First-principles data

With DFT (LDA), we obtain for Ir4AlIn2Sn3 (space group P2/m) (remark: doubtful: it includes the strain energy of another functional's geometry) a ΔE$_{mix}$ vs. P2/m Ir$_{4}$In$_{3}$Sn$_{3}$ and P2/m Ir$_{4}$Al$_{3}$Sn$_{3}$ of -21.41 meV/atom. With OFR2, we obtain for Ir$_{4}$Al$_{2}$InSn$_{3}$ (space group Pm) (remark: doubtful: it includes the strain energy of another functional's geometry) a ΔE$_{mix}$ vs. P2/m Ir$_{4}$In$_{3}$Sn$_{3}$ and P2/m Ir$_{4}$Al$_{3}$Sn$_{3}$ of -2.405 meV/atom.